{"compound": "Nb3AsP2", "space_group": "Cm, #8", "system": "Cm configuration, 50% heteroatomic pairs", "method": "r²SCAN", "remark": "doubtful: it includes the strain energy of another functional's geometry", "E_rel (reference: Cm ordering, 25% unlike pairs) [meV atom⁻¹]": 3.072}